Simulation summary

A (001) slab of BeGeTe4Tl2 (space group I-42m) (16.4 Å film) was studied in r2SCAN meta-GGA, where its computed band-gap energy equals 0.40 eV. The (110) surface of LaZn4 (space group Cmcm) (5.3 Å film) was studied in r2SCAN meta-GGA, where its electron work function equals 3.48 eV. Within MACE-MPA-0 (machine-learned potential), V substituting for Hf in Hf2Co6B (space group P4/mmm) (1 in 8) is found to have a substitution energy of 1.20 eV. P substituting for O (next to 2 Ge) in Ba2CuGe2O7 (space group P-421m) (1 in 28) was studied in r2SCAN meta-GGA, where its net μ_spin per cell equals 5 μ_B and its largest local magnetic moment (spin contribution) equals 0.683 μ_B.